Calculations on rhombohedral ZnCuIrBa (space group R3m) with DFT (PBEsol) yield an average volume per atom of 22 A^3/atom.